{"formula": "Mg4IrCu3", "sg": "P4/mmm, tetragonal", "xc": "HSE06", "ΔEf [eV per atom]": -0.19}